Computed values

crystal & space group & system & theory & result \\
\hline
BaSrTiO4 & I4mm, No. 107 & - & hybrid DFT (HSE06) & calculated band gap 3.47 eV \\
Pb2FeVO6 & I4mm, No. 107 & - & r2SCAN+U & net moment 0.00 μB per atom \\
Rb2AuTl & I4/mmm & no spin & DFT (r2SCAN) & volume 37.8 Å³ per atom \\
Zr2CBi2 & R-3m & - & r2SCAN+rVV10, from the optical spectrum & plasma energy of the free electrons 5.40 eV \\